Calculated properties

At the ωB97M(2)//PBE0-D3(BJ) level, the gas-phase reaction Ni(C2H4)(CO)3 → Ni(CO)3 + C2H4 (remark: this method missed its lab check) shows a bond dissociation energy at 298 K (as an enthalpy) of 112.3 kJ/mol.
At the r2SCAN level, the substitutional-interstitial W-H pair (W on the Cu site) in copper in No. 225 (supercell with 108 lattice sites) (remark: not checked against measurements) shows a binding energy of the lowest-energy configuration found (positive = attractive) of 0.142 eV.
According to r2SCAN+rVV10, initially bare CoSi2(111), ending in a Si-Co-Si trilayer, after adsorbing 12.8 F per nm² (A = 1.10 nm² per surface cell) (remark: a rebuilt layer, which a real surface needn't reach) has a n_bb,broken per simulation cell of 12.
According to ωB97M-V/C-PCM//B3LYP-D4, the aqueous cleavage of the Si-O bond of Si(OH)-O at a bridgehead of the cage Si(OSiH2O)3SiH (a cluster model of SiO2) by OH⁻ (3 further explicit waters, etchant at 1 mol/L, associative path) (remark: this method missed its lab check; the change with temperature is unreliable) has a common logarithm of the transition-state theory (TST) rate per bond per second in 1 molar etchant at 80 °C of 4.2.
According to r2SCAN, an extra In atom in porous organosilicate glass (SiCOH) with two methyl groups to three Si (Fermi energy at midgap) (remark: not checked against measurements; the glass is a bond-switching model) has an equilibrium charge state of 1 e.
At the transition-state theory on CCSD(T)//PBE0-D3(BJ) level, the gas-phase reaction Ge(NEtMe)2 → Ge(NHMe)(NEtMe) + C2H4 (remark: not checked against measurements) shows a log10 of the high-pressure-limit unimolecular rate constant k∞ in s⁻¹ at 200 °C of -17.7, a log10 of the high-pressure-limit unimolecular rate constant k∞ in s⁻¹ at 300 °C of -12.2 and a log10 of the high-pressure-limit unimolecular rate constant k∞ in s⁻¹ at 400 °C of -8.4.
At the DD-PBE0 level, the O-site F dopant in amorphous InGaZnO (In/Ga/Zn = 1/1/4) (remark: a learned potential made the glass; not checked against measurements; some of its traps are shallow in r2SCAN, and may ionise in a larger cell) shows a σ[ε(+1/-1)], site-to-site of 0.26 eV.
According to HSE06 on r2SCAN geometries, an O atom (neighbours Ga at 1.85 Å (which has 4 O), Ga at 1.85 Å (4 O), Ga at 1.95 Å (4 O); 2.75 Å from the defect) at an O vacancy (charge +1; the missing O was bonded to 3 Ga; nearest metals Ga at 1.8 Å, Ga at 1.9 Å, Ga at 2.7 Å, Ga at 3.4 Å and Zn at 3.4 Å) in amorphous oxide of Ga and Zn in the atomic ratio 2:1 (remark: a learned potential made the glass; this form is never the stable one in HSE06) has a N_s↑ − N_s↓ in the atom's PAW sphere of 0.009 electrons and a p spin population ρ_p inside the atom's PAW sphere of 0.037 electrons.
At the HSE06 level, a near-interface O vacancy at Al2O3 on cation-terminated In0.5Ga0.5As(001) (0.0 Å into the amorphous Al2O3 from interface 2, the lower cation-terminated (001) face of In0.5Ga0.5As against Al2O3, at a site bonded to 1 Al + 1 Ga + 1 In) (remark: one site in one model; one charge is only metastable; not converged with the cell's size; a lower structure may be missing; this method missed its lab check) shows a Fermi level position above the In0.5Ga0.5As VBM where the stable charge state changes between +2 and 0 of 0.98 eV, a (+2/0) charge transition level below the CBM of In0.5Ga0.5As of -0.46 eV, a thermodynamic transition level ε(+2/0) relative to the valence band maximum of amorphous Al2O3 of 2.91 eV and a (+2/0) charge transition level below the CBM of amorphous Al2O3 of 2.53 eV.
At the transition-state theory on HSE06-D3(BJ)//r2SCAN+rVV10 level, the reaction [C4H12NSi]* + Ru(tmm)(CO)3 → [C4H12NSi]Ru(tmm)(CO)2* + CO (Ru(tmm)(CO)3 = tricarbonyl(trimethylenemethane)ruthenium) at a full inhibitor layer of bis(dimethylamino)dimethylsilane (bound by SiMe2(NMe2)2 + H* → SiC4H12N* + C2H7N; 1.8 per nm²) on amorphous Al2O3 with 7.2 OH per nm² (1.11 nm² cell, gas at 10 Pa) (remark: not checked against measurements; an unconfirmed saddle; one patch of a glass that a learned potential made; the slab has a lower form; with estimated vibrations) shows an Arrhenius activation energy of the reaction from the adsorbed state at 250 °C of 2.06 eV, a log10 of the rate constant from the adsorbed state in s⁻¹ at 250 °C of -7.9, a log10(k_rev/s⁻¹) at 250 °C of 5.8 and a base-10 logarithm of the reactive sticking coefficient, 250 °C of -21.0.
According to detailed balance with unit sticking on optB88-vdW//rev-vdW-DF2, SiH3CH3 on δ-Ni2Si(100), Ni-terminated, in the b < a < c axis setting (remark: the same calculation in rev-vdW-DF2 missed its lab check on binding energies) has a log10 k_des(200 °C) in s⁻¹ of -1.0, a log10 k_des(300 °C) in s⁻¹ of 2.0 and a log10 k_des(400 °C) in s⁻¹ of 4.1.
At the ωB97M-V//r2SCAN+rVV10 level, 2,2,6,6-tetramethyl-3,5-heptanedione (enol) adsorbed on amorphous SiO2 with 4.1 OH/nm² (slab cell with a surface area of 1.45 nm²) (remark: not checked against measurements; one patch of a glass that a learned potential made; the slab has a lower form) shows a non-dissociative adsorption energy (negative if bound) of -1.33 eV.